| Formula | Space group | Method | Remark | Result |
|---|---|---|---|---|
| Sn4SeS3 | Pm | r²SCAN+rVV10 | - | dE_g/dP -94.9 meV/GPa; theoretical derivative of the band gap with respect to ln V 2.87 eV; theoretical direct-gap volume deformation potential aV 4.45 eV; incompressibility K 30.2 GPa |
| Fe4Te3Se | P1 | r²SCAN+rVV10 | - | dE_g/dP -25.2 meV/GPa; theoretical derivative of the band gap with respect to ln V 0.54 eV; theoretical direct-gap volume deformation potential aV 0.77 eV; log-log slope of magnetic moment versus volume 0.24; incompressibility K 21.3 GPa |
| Ca4Al2(CO3)(OH)12·5H2O | P1 | r²SCAN+rVV10 | - | dE_g/dP 194 meV/GPa; theoretical derivative of the band gap with respect to ln V -8.76 eV; theoretical direct-gap volume deformation potential aV -8.65 eV; incompressibility K 45.2 GPa |
| C10H16N2O8 | P-1 | r²SCAN+rVV10 | - | dE_g/dP -102 meV/GPa; theoretical derivative of the band gap with respect to ln V 1.96 eV; theoretical direct-gap volume deformation potential aV 2.39 eV; incompressibility K 19.3 GPa |
| TlBaVO4 | Pnma | r2SCAN | - | dE_g/dP -31.8 meV/GPa; theoretical derivative of the band gap with respect to ln V 1.69 eV; theoretical direct-gap volume deformation potential aV 1.84 eV; incompressibility K 53.2 GPa |
| Zr3Mn2S8 | C2/m | r2SCAN | - | dE_g/dP -40.2 meV/GPa; theoretical derivative of the band gap with respect to ln V 2.17 eV; theoretical direct-gap volume deformation potential aV 2.11 eV; log-log slope of magnetic moment versus volume 0.14; incompressibility K 54.1 GPa |
| Pd2SrF6 | C2/m | r²SCAN+rVV10 | - | dE_g/dP 14.2 meV/GPa; theoretical derivative of the band gap with respect to ln V -0.37 eV; theoretical direct-gap volume deformation potential aV 0.54 eV; incompressibility K 26.1 GPa |
| EuB2F8 | C2/m | r2SCAN | - | dE_g/dP -13.0 meV/GPa; theoretical derivative of the band gap with respect to ln V 0.63 eV; theoretical direct-gap volume deformation potential aV 0.53 eV; log-log slope of magnetic moment versus volume 0.00; incompressibility K 48.9 GPa |
| Zn7P10 | Fdd2 | r2SCAN | - | dE_g/dP 3.5 meV/GPa; theoretical derivative of the band gap with respect to ln V -0.26 eV; theoretical direct-gap volume deformation potential aV -0.90 eV; incompressibility K 75.3 GPa |
| Sr2PaS5H | Cmc2_1 | r2SCAN | - | dE_g/dP -32.9 meV/GPa; theoretical derivative of the band gap with respect to ln V 1.28 eV; theoretical direct-gap volume deformation potential aV 1.28 eV; incompressibility K 38.8 GPa |
| GaRb3O3 | C2/m | r2SCAN | - | dE_g/dP 112 meV/GPa; theoretical derivative of the band gap with respect to ln V -4.32 eV; theoretical direct-gap volume deformation potential aV -4.32 eV; incompressibility K 38.7 GPa |
| FeAg2GeS4 | I-42m | r2SCAN | - | dE_g/dP -11.9 meV/GPa; theoretical derivative of the band gap with respect to ln V 0.78 eV; theoretical direct-gap volume deformation potential aV -0.33 eV; log-log slope of magnetic moment versus volume 0.14; incompressibility K 65.2 GPa |
| SnZnAsP | Cc | r2SCAN | - | dE_g/dP 75.0 meV/GPa; theoretical derivative of the band gap with respect to ln V -5.08 eV; theoretical direct-gap volume deformation potential aV -5.08 eV; incompressibility K 67.8 GPa |
| BiNi2ScO6 | R3 | r²SCAN+U | - | dE_g/dP 2.9 meV/GPa; theoretical derivative of the band gap with respect to ln V -0.49 eV; theoretical direct-gap volume deformation potential aV -0.69 eV; log-log slope of magnetic moment versus volume 0.10; incompressibility K 171 GPa |
| HoNaRb2F6 | I4/m | r2SCAN | 4f levels left out | dE_g/dP 125 meV/GPa; theoretical derivative of the band gap with respect to ln V -5.16 eV; theoretical direct-gap volume deformation potential aV -5.26 eV; incompressibility K 41.3 GPa |
| C13H9CoNO5 | C2/c | r²SCAN+rVV10 | - | dE_g/dP -72.2 meV/GPa; theoretical derivative of the band gap with respect to ln V 1.63 eV; theoretical direct-gap volume deformation potential aV 1.62 eV; log-log slope of magnetic moment versus volume -0.01; incompressibility K 22.6 GPa |
| Ba4Bi2P | C2/m | r²SCAN+rVV10 | - | dE_g/dP -60.2 meV/GPa; theoretical derivative of the band gap with respect to ln V 1.49 eV; theoretical direct-gap volume deformation potential aV 1.28 eV; log-log slope of magnetic moment versus volume 1.60; incompressibility K 24.7 GPa |
| AlYTeO6 | P-31c | r2SCAN | - | dE_g/dP 42.0 meV/GPa; theoretical derivative of the band gap with respect to ln V -6.80 eV; theoretical direct-gap volume deformation potential aV -7.18 eV; incompressibility K 162 GPa |
| Mn3O2(BO3) | P2/m | r²SCAN+U | - | dE_g/dP 10.6 meV/GPa; theoretical derivative of the band gap with respect to ln V -1.72 eV; theoretical direct-gap volume deformation potential aV -1.72 eV; log-log slope of magnetic moment versus volume 0.17; incompressibility K 163 GPa |
| C6H8Na2O11S2 | P-1 | r²SCAN+rVV10 | - | dE_g/dP -21.1 meV/GPa; theoretical derivative of the band gap with respect to ln V 0.54 eV; theoretical direct-gap volume deformation potential aV 0.92 eV; incompressibility K 25.4 GPa |
| C22H36MnN6O12 | P-1 | r²SCAN+rVV10 | - | dE_g/dP -228 meV/GPa; theoretical derivative of the band gap with respect to ln V 3.60 eV; theoretical direct-gap volume deformation potential aV 3.66 eV; log-log slope of magnetic moment versus volume 0.00; incompressibility K 15.8 GPa |
| Fe3V2W(PO4)6 | R3 | r²SCAN+U | - | dE_g/dP -7.3 meV/GPa; theoretical derivative of the band gap with respect to ln V 1.03 eV; theoretical direct-gap volume deformation potential aV 0.93 eV; log-log slope of magnetic moment versus volume 0.22; incompressibility K 141 GPa |
| ZnV2O4 | P1 | r²SCAN+U | - | dE_g/dP -10.7 meV/GPa; theoretical derivative of the band gap with respect to ln V 2.02 eV; theoretical direct-gap volume deformation potential aV 1.62 eV; log-log slope of magnetic moment versus volume 0.24; incompressibility K 190 GPa |
| Ba2CuF6 | I4/mmm | r2SCAN | - | dE_g/dP -11.3 meV/GPa; theoretical derivative of the band gap with respect to ln V 0.76 eV; theoretical direct-gap volume deformation potential aV 0.44 eV; log-log slope of magnetic moment versus volume 0.02; incompressibility K 67.3 GPa |